First-principles data

When the intermediate in the aqueous oxidation of the In-Sb bond of InCl2(H2O)-SbH2 (a cluster model of InSb) by H2O2 (3 further explicit waters, etchant at 1 mol/L, multistep oxidation; at this point: with the bond whole and a new group other than water on the metal) is calculated with B3LYP-D4/C-PCM, the r(In–Sb_leaving) is 2.785 Å.